Simulation summary

According to GGA-PBEsol, rhombohedral ordered HgSe₀.₂Te₀.₈ (R3m, #160) has a minimum optical phonon frequency ω_min at the Γ point (imaginary modes negative) of 15.86 cm⁻¹.
At the PET-OMat-S (machine-learned potential) level, trigonal ordered KTaSe₀.₅S₁.₅ (P3m1, #156) shows a minimum optical phonon frequency ω_min at the Γ point (imaginary modes negative) of 37.77 cm⁻¹.
At the MACE-MPA-0+D3(BJ) (machine-learned potential) level, KZn4P2As (P4/mmm) (on the lattice of RbZn4P2As) shows a minimum optical phonon frequency ω_min at the Γ point (imaginary modes negative) of 49.52 cm⁻¹.
At the GGA-PBEsol level, rhombohedral Ba₂PCl (R3̄m, #166) shows a minimum optical phonon frequency ω_min at the Γ point (imaginary modes negative) of 74.94 cm⁻¹, a κ_l,avg (300 K) of 1.957 W m⁻¹ K⁻¹, a lattice contribution to the thermal conductivity normal to the c axis at 300 K of 2.438 W m⁻¹ K⁻¹, a lattice thermal conductivity parallel to c (300 K) of 0.996 W m⁻¹ K⁻¹ and an orientation-averaged phonon thermal conductivity at 300 K for isotopically pure material of 1.968 W m⁻¹ K⁻¹.
At the GGA-PBEsol level, cubic InCdSc₂ (Fm3̄m, #225) shows a minimum optical phonon frequency ω_min at the Γ point (imaginary modes negative) of 115.5 cm⁻¹.
At the GGA-PBEsol level, orthorhombic Pt₂Nb₃V₃ (Pmm2, #25) shows a minimum optical phonon frequency ω_min at the Γ point (imaginary modes negative) of 67.66 cm⁻¹.
At the GGA-PBEsol level, monoclinic ordered Sn₀.₅Ge₀.₅S₀.₅Te₀.₅ (Pm, #6) (ε_biax = +1% in the (100) plane) shows a minimum optical phonon frequency ω_min at the Γ point (imaginary modes negative) of 54.24 cm⁻¹.
At the r²SCAN level, trigonal thallium(I) sulfide (Tl₂S) (P3̄m1, #164) (keeping the Tl₂Se lattice) shows a minimum optical phonon frequency ω_min at the Γ point (imaginary modes negative) of 43.45 cm⁻¹.
According to GGA-PBEsol, SnSe2O6 (P21/c) has a minimum optical phonon frequency ω_min at the Γ point (imaginary modes negative) of 23.92 cm⁻¹.
At the HSE06+D3 level, monoclinic PNO₂F₆ (C2/m, #12) (at a pressure of 2 GPa) shows a minimum optical phonon frequency ω_min at the Γ point (imaginary modes negative) of 52.46 cm⁻¹.
At the GGA-PBEsol level, tetragonal Au₅V (P4/mmm, #123) (remark: not the ground state; doubtful) shows a minimum optical phonon frequency ω_min at the Γ point (imaginary modes negative) of 38.54 cm⁻¹.
According to r²SCAN, orthorhombic CdYCsSe₃ (Cmcm, #63) has a minimum optical phonon frequency ω_min at the Γ point (imaginary modes negative) of 36.71 cm⁻¹, a κ_l,avg (300 K) of 1.150 W m⁻¹ K⁻¹ and an orientation-averaged phonon thermal conductivity at 300 K for isotopically pure material of 1.162 W m⁻¹ K⁻¹.
At the r²SCAN level, monoclinic AuAsO₄ (C2/c, #15) shows a minimum optical phonon frequency ω_min at the Γ point (imaginary modes negative) of 84.38 cm⁻¹, a κ_l,avg (300 K) of 9.728 W m⁻¹ K⁻¹ and an orientation-averaged phonon thermal conductivity at 300 K for isotopically pure material of 9.732 W m⁻¹ K⁻¹.
According to GGA-PBEsol, Cu3AsS4 (P-43m) (+2% biaxial strain in the (111) plane) has a minimum optical phonon frequency ω_min at the Γ point (imaginary modes negative) of 79.25 cm⁻¹.
At the GGA-PBEsol level, Mg2OS (Pmmn) shows a minimum optical phonon frequency ω_min at the Γ point (imaginary modes negative) of 117.0 cm⁻¹, a κ_l,avg (300 K) of 8.696 W m⁻¹ K⁻¹ and an orientation-averaged phonon thermal conductivity at 300 K for isotopically pure material of 8.959 W m⁻¹ K⁻¹.
At the PET-MAD-S 1.6 (machine-learned potential) level, Sc4AsSbBi2 (P2/m) shows a minimum optical phonon frequency ω_min at the Γ point (imaginary modes negative) of 56.68 cm⁻¹.
According to HSE, cubic GaOsMoLi (F4̄3m, #216) has a minimum optical phonon frequency ω_min at the Γ point (imaginary modes negative) of 172.7 cm⁻¹.
At the SOGGA level, SrNb2O6 (C2/m) shows a minimum optical phonon frequency ω_min at the Γ point (imaginary modes negative) of 107.2 cm⁻¹.
According to PET-OMAD-S (machine-learned potential), rhombohedral ordered Cd₀.₈Hg₀.₂S₀.₂Te₀.₈ (R3m, #160) has a minimum optical phonon frequency ω_min at the Γ point (imaginary modes negative) of 17.58 cm⁻¹.
At the GGA-PBEsol level, B3 beryllium telluride ([110], [001] shear strain component = +1.12%) shows a minimum optical phonon frequency ω_min at the Γ point (imaginary modes negative) of 468.6 cm⁻¹, a κ_l,avg (300 K) of 84.90 W m⁻¹ K⁻¹ and an orientation-averaged phonon thermal conductivity at 300 K for isotopically pure material of 174.0 W m⁻¹ K⁻¹.
At the PET-OMat-S (machine-learned potential) level, rhombohedral Ga₃PtTa₂ (R3̄m, #166) shows a minimum optical phonon frequency ω_min at the Γ point (imaginary modes negative) of -49.03 cm⁻¹.
At the r²SCAN+D3(BJ) level, CaSc2ZrO6 (R3) shows a minimum optical phonon frequency ω_min at the Γ point (imaginary modes negative) of 179.1 cm⁻¹, a mean electronic dielectric constant ε_∞ of 4.178, a static refractive index n(0) averaged over directions of 2.044 and an extraordinary minus ordinary refractive index of -0.068.
At the PET-OMat-S (machine-learned potential) level, monoclinic ordered Na₀.₅Li₀.₅AuPbTe₂ (P2, #3) (-3% uniaxial strain parallel to [100]) shows a minimum optical phonon frequency ω_min at the Γ point (imaginary modes negative) of 24.49 cm⁻¹.
At the GGA-PBEsol level, orthorhombic AuPdRhZr (Pmmm, #47) (-0.8% uniaxial strain parallel to [010]) shows a minimum optical phonon frequency ω_min at the Γ point (imaginary modes negative) of 120.1 cm⁻¹.
At the r²SCAN level, orthorhombic PdCa₂O₄ (Cmmm, #65) shows a minimum optical phonon frequency ω_min at the Γ point (imaginary modes negative) of 132.1 cm⁻¹.
At the GGA-PBEsol level, trigonal ordered In₀.₅Al₀.₅As₀.₂₅Sb₀.₇₅ (P3m1, #156) shows a minimum optical phonon frequency ω_min at the Γ point (imaginary modes negative) of 30.00 cm⁻¹.
According to BEEF-vdW, trigonal ordered Hf₀.₇₅Zr₀.₂₅S₂ (P3̄m1, #164) has a minimum optical phonon frequency ω_min at the Γ point (imaginary modes negative) of 52.53 cm⁻¹.
According to rVV10, monoclinic ZrHf₂S₂Se₄ (C2/m, #12) has a minimum optical phonon frequency ω_min at the Γ point (imaginary modes negative) of 52.70 cm⁻¹.
At the GGA-PBEsol level, tetragonal InCu₂Mg₃ (P4/mmm, #123) (ε_biax = -1.5% in the (001) plane) shows a minimum optical phonon frequency ω_min at the Γ point (imaginary modes negative) of 58.94 cm⁻¹.
According to GGA-PBEsol, MgHg3ZnS5 (R3m) has a minimum optical phonon frequency ω_min at the Γ point (imaginary modes negative) of 20.22 cm⁻¹.
According to r²SCAN, tetragonal CdRb₂F₄ (I4/mmm, #139) has a minimum optical phonon frequency ω_min at the Γ point (imaginary modes negative) of 56.29 cm⁻¹.
According to GGA-PBEsol, cubic InAg₄Sr (F4̄3m, #216) has a minimum optical phonon frequency ω_min at the Γ point (imaginary modes negative) of 50.31 cm⁻¹, a λ of 0.418 and an electron mean free path λ (300 K) of 7.569 nm.